DFT results

[DFT-r2SCAN] Fe3Cl8 [P1]: D_calc = 2.78 g/cm^3, signed distance to the hull of all other phases (positive above) = 14 meV atom⁻¹, energy of cohesion = 3.30 eV per atom
[DFT-r2SCAN] Mn₂ReO₇ [R3̄m, No. 166]: D_calc = 5.77 g/cm^3, energy of cohesion = 5.24 eV per atom
[DFT-HSE06] KBaRuH₇ [P4̄2₁m, No. 113]: computed band gap = 3.83 eV
[r2SCAN+rVV10] RbMoRe2As3 [P21/m]: formation enthalpy = -0.29 eV per atom
[DFT-r2SCAN] SrLu₂HfO₆ [P2₁, No. 4]: D_calc = 8.73 g/cm^3, signed distance to the hull of all other phases (positive above) = 110 meV atom⁻¹, energy of cohesion = 7.03 eV per atom
[r2SCAN+rVV10] K₂TcI₆ [I4/m, No. 87]: computed Eg^dir = 1.19 eV
[DFT-HSE06] ZrGeF₆ [Fm3̄m, No. 225]: volume = 19.3 Å^3/atom
[DFT-r2SCAN] Co₂GeS₄ [P4̄2m, No. 111]: volume = 19.7 Å^3/atom